Calculated properties

Task: estimate the r²SCAN result for an O atom (bonded to 1 In, 1 Ga and 1 Zn; 2.49 Å from the defect) at interstitial H (charge -1; as H on metal; nearest metals In at 1.7 Å, Ga at 2.4 Å, In at 2.6 Å, In at 3.1 Å and In at 3.2 Å) in glassy InGaZnO4 (remark: such values missed their lab check; a learned potential made the glass; usually not the lowest form at this charge).
Answer: quadrupole coupling C_Q of ¹⁷O 4.58 MHz and field-gradient asymmetry η 0.67